[TASK] AgBiW2O8 (I-4): calculated minimum direct energy gap = 3.091 eV
[r²SCAN+D3(BJ)] Re₂S₅TeW (P3m1, trigonal) (remark: doubtful): magnetization M = 0.12 μB/atom
[PBEsol] Ag₂BScSe₄ (I-4, tetragonal): lowest zone-center optical phonon frequency (negative if imaginary) = 21.60 1/cm
[MACE-MPA-0 (machine-learned potential)] As₄BaMg₂Sr₃ (Cm, monoclinic) (remark: without LO-TO splitting): highest phonon wavenumber at q = 0 (without LO–TO splitting) = 247 1/cm
[PBEsol] BaCa₄Te₅ (C2/m, monoclinic), -3% equibiaxial strain in (001): ε_s = 12.6
[N12] S₃TeZn₄ (Cm, monoclinic): formation energy per atom = -0.61 eV atom⁻¹
[SevenNet-0+D3(BJ) (machine-learned potential)] O₄SiSn (C222₁, orthorhombic) (remark: without LO-TO splitting): highest phonon wavenumber at q = 0 (without LO–TO splitting) = 990 1/cm
[r2SCAN] Al₂BaCaZn₂ (P-3m1, trigonal) (remark: without LO-TO splitting): highest phonon wavenumber at q = 0 (without LO–TO splitting) = 272 1/cm
[PET-MAD-S 1.6 (machine-learned potential)] B4 magnesium selenide: average κ_L at room temperature = 22.48 W m⁻¹ K⁻¹, phonon thermal conductivity κ_ph in the plane normal to c at room temperature = 21.38 W m⁻¹ K⁻¹, phonon thermal conductivity along the c-axis at room temperature = 24.70 W m⁻¹ K⁻¹, average lattice thermal conductivity of the isotopically pure crystal at room temperature = 24.74 W m⁻¹ K⁻¹
[PET-OMat-S (machine-learned potential)] Ag₉Pt (P4/mmm, tetragonal): Hill shear modulus = 25.71 GPa, Hill-averaged Young's modulus = 70.86 GPa, C11 = 144.1 GPa, C12 = 60.79 GPa, C13 = 87.45 GPa, C33 = 111.9 GPa
[PBEsol] HfNb₂O₇ (Pa-3, cubic): ε_s = 10.9
[PBEsol] NSbV₂ (P6₃/mmc, hexagonal), in the V₂NAs lattice: resistivity ρ at 300 K = 51.3 micro-ohm cm
[HSE12s] Al₃CuSc₂ (Cm, monoclinic), in the Y₂CuAl₃ lattice: density of states within about 0.2 eV of the Fermi energy = 0.577 states/eV per atom
[MS2] CrAg3Se4 (P-43m): calculated band gap = 0.00 eV
[SevenNet-0+D3(BJ) (machine-learned potential)] CdHgS₂ (I-42d, tetragonal), +1% equibiaxial strain in (100): cell volume per atom = 25.8 Å³/atom
[r²SCAN+rVV10] S₆TaV₂ (R-3, rhombohedral) (remark: doubtful): cell volume per atom = 18.7 Å³/atom
[MS2] ClMgPSr (P3m1, trigonal): cell volume per atom = 26.7 Å³/atom
[EV93] Ag₂I₄Se (I4/m, tetragonal), in the Ag₂TeI₄ lattice: orientationally averaged electronic relative permittivity ε_r,∞ = 5.905, long-wavelength index of refraction (isotropic average) = 2.430
[LDA] Cl₆GaPbTl (P3, trigonal): cell volume per atom = 23.4 Å³/atom
[HSE06] Ba₈P₂PdPt (C2/m, monoclinic): cell volume per atom = 49.2 Å³/atom
[HSE06] AuCuPt₂ (P4/mmm, tetragonal): density of states within about 0.2 eV of the Fermi energy = 0.449 states/eV per atom, Fermi velocity averaged over the Fermi surface = 7.788 10⁵ m/s
[SCAN] C₃Mo₄V₂ (P31m, trigonal): cell volume per atom = 11.9 Å³/atom
[r²SCAN+D3(BJ)] Al₄InSb₅ (I-4, tetragonal) (remark: doubtful: it includes the strain energy of another functional's geometry): formation energy per atom = -0.23 eV atom⁻¹
[HSE06] GeMo₂Si₇W₂ (I4mm, tetragonal), at a pressure of 3 GPa: density of states within about 0.4 eV of the Fermi energy = 0.065 states/eV per atom
[PBEsol] Mg2HfO4 (C2/m): cell volume per atom = 12.8 Å³/atom
[LDA] AlGaSb₂ (I-42d, tetragonal): formation energy per atom = -0.15 eV atom⁻¹
[r2SCAN] Ge₃Mg₂O₈ (C2/m, monoclinic): ε_s = 9.3
[PBEsol] GePdTi (P-62m, hexagonal), under uniaxial strain of +1% in the [11-20] direction: density of states within about 0.2 eV of the Fermi energy = 0.528 states/eV per atom, strain energy E_s = 0.611 meV/atom, uniaxial normal stress (compression negative) = 1.520 GPa
[PBEsol] barium aluminum niobate (Fm-3m, cubic), [111] axis strained by +3%, remaining dimensions unchanged: ε_s = 33.3
[rSCAN] Ta₅W (P-3m1, trigonal), at a pressure of 4 GPa: density of states within about 0.2 eV of the Fermi energy = 1.082 states/eV per atom
[optB88-vdW] LaNiGa3 (I4mm): cell volume per atom = 19.3 Å³/atom
[r2SCAN] Pt₂SSe (P-4m2, tetragonal), under uniaxial strain of -2% in the [110] direction (remark: without LO-TO splitting): highest phonon wavenumber at q = 0 (without LO–TO splitting) = 427 1/cm